With r2SCAN+rVV10, we obtain for trigonal Ni$_3$RhSe$_8$ [P$\bar{3}$m1] a compression modulus of 59 GPa. Calculations on monoclinic Pb$_2$SO$_4$F$_2$ [C2/c] with MS0 yield a calculated E$_{gap}$ of 4.08 eV. With HSE, we obtain for the (100) surface of MgInAl [P4/nmm] (6.2 Å film) (remark: doubtful: it includes the strain energy of another functional's geometry) a surface energy per unit area of 0.56 J/m². With HSE, we obtain for a slab model of the (110) surface of Pt$_2$ZrSr (around 10 Å in thickness, indices relative to the ordered structure's axes, outermost Sr exchanged for La) a workfunction of 3.15 eV. Calculations on the orthorhombic CdCaBaPAs(100) surface [Cmc2$_1$] (8.7 Å slab) with HSE yield a calculated minimum direct band gap of 1.337 eV. Calculations on the orthorhombic PdK$_2$F$_3$Br(010) surface [Amm2] (14.8 Å slab) with r²SCAN yield an IP of 4.94 eV. Calculations on the monoclinic ordered In$_{0.5}$GaAl$_{0.5}$O$_3$(010) surface [C2/c] (9.0 Å slab) with GGA-PBEsol yield an electron affinity χ of 5.38 eV. With HISS+SOC, we obtain for the monoclinic SnK$_2$RbSb$_3$(010) surface [Cm] (6.5 Å slab) an electron affinity χ of 3.09 eV. Calculations on the (100) surface of DyIr2Si2 [I4/mmm] (8.1 Å film) with GGA-PBEsol yield a surface energy per unit area of 2.36 J/m². With MACE-MPA-0+D3(BJ) (machine-learned potential), we obtain for neutral $\mathrm{V_{Se}}$ (next to 4 Zn) in tetragonal ordered Mg$_{0.2}$Zn$_{0.8}$Se [I$\bar{4}$] (pure-element reservoirs, 30-atom supercell) an E$_f$ of 3.80 eV. Calculations on the hexagonal Ag$_3$Te(10$\bar{1}$0) surface [P6$_3$/mmc] (10.7 Å slab) with GGA-PBEsol yield a surface energy per unit area of 0.36 J/m². With rev-vdW-DF2, we obtain for trigonal Hf$_2$ZrSe$_6$ [P$\bar{3}$1m] an elastic stiffness coefficient c$_{44}$ of 12.60 GPa and a VRH Poisson's ratio of 0.210.